H-passivated Si(100)-2×1 (one H on every dimer atom) after H-to-Cl exchange at an areal density of 0.8 nm⁻², recoil ejection of Cl from the surface, outward normal impulse on an outermost chlorine atom bound to 1 surface silicon atom, recoil energy 5.013 eV, one trajectory in a 1.18 nm² simulation cell at 0 K by r²SCAN molecular dynamics → kinetic energy of the Cl along the normal (at 10.17 fs) 4.12 eV, kinetic energy of the Cl along the normal (at 22.44 fs) 2.84 eV, kinetic energy of the Cl along the normal (at 35.64 fs) 1.89 eV, kinetic energy of the Cl along the normal (at 53.24 fs) 1.14 eV, kinetic energy of the Cl along the normal (at 77.44 fs) 0.73 eV